Computed values

With r²SCAN, we obtain for NiAuAs4 (P21/c) a field gradient Vzz (Au) of 2.94 ×10²¹ V/m² and a field gradient's asymmetry (Au) of 0.30.

Calculations on intermetallic ScNiIrZn (Pmmm) with r²SCAN yield a field gradient Vzz (Ir) of -19.7 ×10²¹ V/m², a field gradient's asymmetry (Ir) of 0.30, a quadrupole coupling size (Ir) of 388 MHz and a highest NQR line (Ir) of 197 MHz.

With r²SCAN, we obtain for intermetallic YHg3 (P63/mmc) a field gradient Vzz (Hg) of 13.3 ×10²¹ V/m², a field gradient's asymmetry (Hg) of 0.99, a quadrupole coupling size (Hg) of 125 MHz and a highest NQR line (Hg) of 71.9 MHz.

Calculations on AuAcAsH (P3m1) with r²SCAN yield a field gradient Vzz (Au) of -8.61 ×10²¹ V/m², a field gradient's asymmetry (Au) of 0.00, a quadrupole coupling size (Au) of 114 MHz and a highest NQR line (Au) of 57.0 MHz.

With r²SCAN, we obtain for Cr2MnIrN (Pmm2) a field gradient Vzz (Ir) of 4.10 ×10²¹ V/m² and a field gradient's asymmetry (Ir) of 0.44.

With r²SCAN, we obtain for intermetallic Ir2AuBe3 (P4/mmm) a field gradient Vzz (Ir) of 6.71 ×10²¹ V/m², a field gradient's asymmetry (Ir) of 0.00, a quadrupole coupling size (Ir) of 132 MHz, a highest NQR line (Ir) of 66.2 MHz, a field gradient Vzz (Au) of -23.2 ×10²¹ V/m² and a field gradient's asymmetry (Au) of 0.00.

Calculations on La2Pd3AuSb4 (lanthanum palladium gold antimonide) (P-4m2) with r²SCAN yield a field gradient Vzz (Au) of -6.35 ×10²¹ V/m² and a field gradient's asymmetry (Au) of 0.00.

With r²SCAN, we obtain for intermetallic NiRhPt2 (P4/mmm) a field gradient Vzz (Pt) of -4.20 ×10²¹ V/m² and a field gradient's asymmetry (Pt) of 0.42.

With r²SCAN, we obtain for Rh3IrSn4 (Pm) a field gradient Vzz (Ir) of -25.5 ×10²¹ V/m², a field gradient's asymmetry (Ir) of 0.15, a quadrupole coupling size (Ir) of 502 MHz and a highest NQR line (Ir) of 252 MHz.

With r²SCAN, we obtain for intermetallic La5Sc (P-62m) a field gradient Vzz (Sc) of -0.06 ×10²¹ V/m², a quadrupole coupling size (Sc) of 0.323 MHz and a highest NQR line (Sc) of 0.069 MHz.

With r²SCAN, we obtain for La2AuGe3 (lanthanum gold germanide) (Fmmm) a field gradient Vzz (Au) of 8.82 ×10²¹ V/m², a field gradient's asymmetry (Au) of 0.06, a quadrupole coupling size (Au) of 117 MHz and a highest NQR line (Au) of 58.4 MHz.

With r²SCAN, we obtain for intermetallic Ti3V3Au2 (R32) a field gradient Vzz (Au) of -2.47 ×10²¹ V/m², a field gradient's asymmetry (Au) of 0.00, a quadrupole coupling size (Au) of 32.7 MHz and a highest NQR line (Au) of 16.4 MHz.

Calculations on intermetallic Sc2NiIrAl4 (Amm2) with r²SCAN yield a field gradient Vzz (Ir) of 4.25 ×10²¹ V/m² and a field gradient's asymmetry (Ir) of 0.39.

Calculations on Sr4AuBi2Sb2 (strontium gold bismuth antimonide) (C2/m) with r2SCAN+rVV10 yield a field gradient Vzz (Au) of -59.5 ×10²¹ V/m² and a field gradient's asymmetry (Au) of 0.18.

With r²SCAN, we obtain for intermetallic Tm3Pt2Ga9 (Immm) a field gradient Vzz (Pt) of -1.55 ×10²¹ V/m² and a field gradient's asymmetry (Pt) of 0.30.

With r²SCAN, we obtain for intermetallic BaMgIrGa2 (P4/mmm) a field gradient Vzz (Ba) of -0.15 ×10²¹ V/m², a quadrupole coupling size (Ba) of 0.852 MHz and a highest NQR line (Ba) of 0.426 MHz.